When a neutral Y interstitial in Mg3Y3PdAuCu (space group P3) (27-atom cell, from the pure elements) is calculated with PBEsol (remark: doubtful: a label or description may not fit the structure that was computed), the formation enthalpy is 2.93 eV. We ran PBEsol on a neutral magnesium-on-silver antisite defect in Ag2 Ba1 Mg6 (space group P4/mmm) (36-atom cell, μi = μi(pure element)) and found that its formation enthalpy is 0.54 eV. We ran r2SCAN on a neutral tin vacancy (4-fold site) in Bi1 Rh4 Sn3 Sr2 (space group P-4m2) (30-atom cell, μi = μi(pure element)) and found that its formation enthalpy is 1.69 eV. When a neutral silver vacancy in Ag1 Ni2 Te3 (space group P-3m1) (36-atom cell, μi = μi(pure element)) is calculated with MACE-MPA-0 (machine-learned potential), the formation enthalpy is 0.13 eV. We ran r2SCAN on a neutral germanium vacancy in Ge2 P1 Ti3 Zr3 (space group P-62m) (27-atom cell, μi = μi(pure element)) and found that its formation enthalpy is 4.52 eV. We ran optB86b-vdW on a neutral ytterbium vacancy in Mg1 Sn1 Yb1 (space group P31m) (27-atom cell, μi = μi(pure element)) (remark: doubtful: it includes the strain energy of another functional's geometry) and found that its formation enthalpy is 2.75 eV. We ran PET-OMat-S (machine-learned potential) on a neutral Sc vacancy (site 4 of 4) in Sc5In2AlN8 (space group C222) (48-atom cell, from the pure elements) and found that its formation enthalpy is 8.50 eV. When a neutral scandium-on-indium antisite defect (site 1 of 2) in Al1 In2 N4 Sc1 (space group P2/m) (32-atom cell, μi = μi(pure element)) is calculated with r2SCAN, the formation enthalpy is -4.57 eV. We ran vdW-DF-cx on a neutral zirconium-on-germanium antisite defect in Cu2 Ge1 Sb2 Si1 Zr2 (space group P-4m2) (32-atom cell, μi = μi(pure element)) (remark: doubtful: it includes the strain energy of another functional's geometry) and found that its formation enthalpy is 2.02 eV. When a neutral sulfur vacancy (site 6 of 6) in S6 Se1 Zn7 (space group R3m) (42-atom cell, μi = μi(pure element)) is calculated with r2SCAN, the formation enthalpy is 4.08 eV. When a neutral oxygen vacancy in K2 O6 Ru1 Ti1 (space group Fm-3m) (40-atom cell, μi = μi(pure element)) is calculated with HSE06 (remark: doubtful: it includes the strain energy of another functional's geometry), the formation enthalpy is 1.09 eV. When a neutral lutetium-on-iridium antisite defect in Lu2Ir2O7 pyrochlore (44-atom cell, μi = μi(pure element)) is calculated with optPBE-vdW (remark: doubtful: it includes the strain energy of another functional's geometry), the formation enthalpy is -5.91 eV.